First-principles data

formula, space group, system, functional, result
YAlSn, P-6m2, on the lattice of LaAlSn, PBEsol, DOS within ~0.2 eV of E_F 0.330 states/eV per atom; average v_F 4.308 10⁵ m/s
AlBBe, F-43m, -, PBEsol, DOS within ~0.2 eV of E_F 0.038 states/eV per atom
AuCu3Zn4, P4/mmm, -, r2SCAN, DOS within ~0.2 eV of E_F 0.240 states/eV per atom
AuBi3Ni, P2_1/m, -, GAM, DOS within ~0.2 eV of E_F 0.473 states/eV per atom
SrPt3Sn2, P6/mmm, -, r2SCAN, DOS within ~0.2 eV of E_F 0.647 states/eV per atom
AlFe2Si, P4/mmm, (100) in-plane biaxial strain of -2.4%, PBEsol, DOS within ~0.2 eV of E_F 0.827 states/eV per atom; average v_F 2.892 10⁵ m/s; strain-induced change in total energy 15.94 meV atom⁻¹; half-trace of the in-plane stress tensor (compression negative) -10.26 GPa
ScO, P63/mmc, -, optB86b-vdW, DOS within ~0.2 eV of E_F 0.331 states/eV per atom
Cu3Mg2Sb, R-3m, -, r2SCAN-L, DOS within ~0.2 eV of E_F 0.269 states/eV per atom